First-principles data

Crystal & Symmetry & Theory & Atomic volume [Å³ per atom] \\
\hline
Th(AsO4)Cl & P4/nmm & r²SCAN & 21 \\